Compound	Space group	System	Functional	Remark	Formation energy [eV]
Si2GeSn	Pmm2	neutral Sn vacancy (next to 2 Ge and 2 Sn), 32-atom cell, from the pure elements	DFT-PBEsol	-	0.44
Y4ZrN5	I4/m	neutral Zr-on-Y antisite, 30-atom cell, from the pure elements	optB88-vdW	doubtful: it includes the strain energy of another functional's geometry	0.14
CoAl11	P-3m1	neutral B interstitial, 48-atom cell, Co-rich	MS0	doubtful: it includes the strain energy of another functional's geometry	0.80
Hf3ZrTiN5	R3m	neutral N vacancy (site 2 of 5), 40-atom cell, from the pure elements	OFR2	doubtful: it includes the strain energy of another functional's geometry	3.74
rhombohedral Al$_4$HfZr$_2$C$_6$	No. 166	neutral point defect V$_{C}$ (next to 3 Al and 3 Zr), 52-atom cell, μ$_i$ = μ$_i$(pure element)	DFT (r2SCAN)	-	1.19
orthorhombic NbCoAl	No. 38	neutral point defect V$_{Nb}$ (next to 7 Al, 5 Co and 4 Nb), 36-atom cell, μ$_i$ = μ$_i$(pure element)	DFT-PBEsol	-	3.50
tetragonal CeRuSiH	No. 129	neutral point defect V$_{Ce}$, 32-atom cell, μ$_i$ = μ$_i$(pure element)	N12	doubtful: it includes the strain energy of another functional's geometry	5.11
monoclinic Y$_5$S$_7$	No. 12	neutral point defect S$_{i}$, 36-site supercell, μ_S at the S-rich limit	hybrid DFT (HSE06)	doubtful: it includes the strain energy of another functional's geometry	-0.81
hexagonal Zr$_3$C$_2$S	No. 194	neutral point defect S$_{C}$, 48-atom cell, μ$_i$ = μ$_i$(pure element)	SOGGA	doubtful: it includes the strain energy of another functional's geometry	-0.62
SnSi7Ge8	P-42m	neutral Si vacancy (site 2 of 4), 32-atom cell, from the pure elements	DFT (r2SCAN)	-	2.83
tetragonal VIr$_6$Rh	No. 123	neutral point defect H$_{i}$, 32-atom cell, μ$_i$ = μ$_i$(pure element)	DFT (r2SCAN)	-	0.65
cubic Mg$_4$Bi$_3$	No. 220	neutral point defect Bi$_{Mg}$, 28-site supercell, μ_Bi at the Bi-rich limit	DFT (r2SCAN)	-	0.48
rhombohedral ScV$_2$AlO$_6$	No. 146	neutral point defect Sc$_{Al}$, 40-atom cell, μ$_i$ = μ$_i$(pure element)	DFT-PBEsol	-	-1.33
monoclinic CdZn$_4$SeTe$_4$	No. 8	neutral point defect V$_{Te}$ (site 4 of 4), 30-atom cell, μ$_i$ = μ$_i$(pure element)	DFT (r2SCAN)	-	3.34
La2Pd3AgGe4	P-4m2	neutral Ge-on-Pd antisite (5-fold site), 30-atom cell, from the pure elements	hybrid DFT (HSE06)	doubtful: it includes the strain energy of another functional's geometry	1.20
tetragonal Cu$_4$Hf$_3$Sn$_4$	No. 121	neutral point defect V$_{Cu}$, 33-atom cell, μ$_i$ = μ$_i$(pure element)	r2SCAN+D3(BJ)-ATM+SOC	doubtful: it includes the strain energy of another functional's geometry	1.37
tetragonal Zr$_2$AgAl$_2$	No. 127	neutral point defect V$_{Zr}$, 40-atom cell, μ$_i$ = μ$_i$(pure element)	DFT (r2SCAN)	-	3.20
monoclinic InCrGaF$_6$	No. 5	neutral point defect H$_{i}$, 27-atom cell, μ$_i$ = μ$_i$(pure element)	DFT (r2SCAN)	-	0.36
BaMgAuAg	R3m	neutral Mg vacancy, 32-atom cell, from the pure elements	PET-MAD-S 1.6 (machine-learned potential)	-	1.19
tetragonal YbPb	No. 123	neutral point defect V$_{Yb}$, 32-site supercell, μ_Pb at the Pb-rich limit	DFT (r2SCAN)	doubtful	0.16
orthorhombic V$_5$Ga$_2$Si	No. 69	neutral point defect v$_{Si}$, 32-atom cell, μ$_i$ = μ$_i$(pure element)	DFT (r2SCAN)	-	4.66
tetragonal CaPt$_2$ZnSi	No. 129	neutral point defect V$_{Ca}$, 30-atom cell, μ$_i$ = μ$_i$(pure element)	r2SCAN+SOC	doubtful: it includes the strain energy of another functional's geometry	3.49
Sc2NiAg	P4/mmm	neutral Ag-on-Sc antisite, 32-atom cell, from the pure elements	SevenNet-l3i5 (machine-learned potential)	-	0.19
tetragonal Sr$_2$OTe	No. 129	neutral point defect O$_{i}$, 32-atom cell, μ$_i$ = μ$_i$(pure element)	hybrid DFT (HSE06)	-	-0.77
tetragonal Ti$_5$CuAl$_4$	No. 123	neutral point defect V$_{Cu}$, 40-atom cell, μ$_i$ = μ$_i$(pure element)	DFT-PBEsol	-	1.81
SnGe7	P-4m2	neutral Sn vacancy, 32-atom cell, Ge-rich	DFT (r2SCAN)	-	2.76
SnSi6C	P3m1	neutral C-on-Si antisite (site 2 of 6), 32-atom cell, from the pure elements	DFT (LDA)	doubtful: it includes the strain energy of another functional's geometry	1.47
orthorhombic InGaSb$_2$	No. 21	neutral point defect V$_{Ga}$ (site 1 of 2), 36-atom cell, μ$_i$ = μ$_i$(pure element)	r2SCAN+rVV10	-	0.50
monoclinic SrPd$_2$Zn	No. 12	neutral point defect V$_{Sr}$ (20-fold site), 36-atom cell, μ$_i$ = μ$_i$(pure element)	hybrid DFT (HSE06)	doubtful: it includes the strain energy of another functional's geometry	1.41
orthorhombic Ca$_2$PdCuAl$_4$	No. 38	neutral point defect V$_{Pd}$, 32-atom cell, μ$_i$ = μ$_i$(pure element)	hybrid DFT (HSE06)	doubtful: it includes the strain energy of another functional's geometry	3.03
tetragonal La$_3$PdIn$_{11}$	No. 123	neutral point defect V$_{In}$ (site 3 of 4), 30-atom cell, μ$_i$ = μ$_i$(pure element)	DFT-PBEsol	-	1.20
monoclinic In$_2$Ga$_2$S$_5$Se	No. 5	neutral point defect V$_{S}$ (site 1 of 3), 30-atom cell, μ$_i$ = μ$_i$(pure element)	r2SCAN+D3(BJ)	-	1.64